First-principles data

CuSr2Ge2Si (Fmmm) was studied in r2SCAN, where its density of states at the Fermi level equals 0.15 per eV per atom.
Within r2SCAN, Ga2InAu8 (C2/m) is found to have an unscreened plasma energy of the conduction electrons of 6.37 eV, a minimum unscreened ħω_p over polarizations of 5.86 eV, a plasmonic quality factor −ε_1/ε_2 at 633 nm of 0.90, a solar energy absorption of an opaque layer of 24 %, a visible light transmittance of a 10 nm film of 22 % and a width of the energy range where the principal components of Re ε differ in sign of 0.00 eV.
Ir2ZrMg (Fm-3m) was studied in r2SCAN, where its R(450 nm) equals 46 %, its R(550 nm) equals 36 %, its R(633 nm) equals 62 % and its R(650 nm) equals 65 %.
TbSeBr (Pmmn) was studied in HSE06 (remark: 4f levels left out), where its calculated band gap equals 3.18 eV.
Within r2SCAN, HfCu (P4/nmm) is found to have a CIELAB lightness of 78, a redness (a*) of 0.00, a color parameter b* of -5 and a CIELAB chroma C* of 5.
U3O8 (Cmcm) was studied in r2SCAN+U, where its C44 equals 29.0 GPa, its C55 equals 22.4 GPa and its C66 equals 38.4 GPa.
Within r2SCAN, Cr2Tl3KO8 (P-3m1) is found to have an electron occupation of the 3p subshell per potassium atom of 5.9, an occupied K 3p band centre relative to the VBM of -11.37 eV, an electron occupation of the 6s subshell per thallium atom of 1.8, an occupied Tl 6s band centre relative to the VBM of -2.49 eV, an electron occupation of the 6p subshell per thallium atom of 0.5 and an occupied Tl 6p band centre relative to the VBM of -2.69 eV.
Within r2SCAN+rVV10, TbTe3 (Cmcm) is found to have an unscreened plasma frequency of 6.01 eV, an rms band velocity at the Fermi level of 14.7 ×10⁵ m/s, a resistivity–mean free path product (ρλ) of 20.6 ×10⁻¹⁶ Ω m², a minimum plasma frequency of 0.60 eV, a largest principal value of ω_p of 7.46 eV and a resistivity × MFP along the best axis of 13.4 ×10⁻¹⁶ Ω m².
ZnPt3Co2 (P4/mmm) was studied in r2SCAN, where its magnitude of the Zn quadrupole coupling constant equals 7.23 MHz and its highest pure quadrupole resonance frequency of zinc equals 2.17 MHz.
Within r2SCAN, Sn3Ru4Hf (I4/mmm) is found to have a cell volume per atom of 16.4 Å³/atom.
Ag2Y2Ca (P4/mbm) was studied in r2SCAN, where its mean atoms-in-molecules (AIM) charge on Ca equals 1.20 e, its mean atoms-in-molecules (AIM) charge on Y equals 1.41 e and its mean atoms-in-molecules (AIM) charge on Ag equals -2.01 e.
HgAgTeI (R3m) was studied in r2SCAN+rVV10, where its n-type DOS effective mass equals 0.045 m_0, its 300 K effective density of conduction-band states N_C equals 2.4e+17 per cm³, its energy difference between the first and second conduction bands equals 1.99 eV, its m_h* equals 0.49 m_0, its effective hole mass for density of states calculations equals 1.0 m_0 and its N_V (300 K) equals 2.5e+19 per cm³.
NaTl2V3F12 (R-3m) was studied in r2SCAN+U, where its electron band mass equals 5.20 m_0.
orthorhombic perovskite RuPbO3 (Pnma) was studied in r2SCAN, where its magnetic moment at the Ru site equals 1.11 μ_B.
Within r2SCAN, Rh5Y (P6/mmm) is found to have a C11 of 295 GPa, a C12 of 145 GPa, a C13 of 131 GPa, a C33 of 391 GPa and a C44 of 73.2 GPa.
FeGdPoO6 (P-31c) was studied in r2SCAN, where its mean atomic spin moment of gadolinium including its induced spin density equals 6.99 μ_B and its mean atomic spin moment of iron including its induced spin density equals 1.01 μ_B.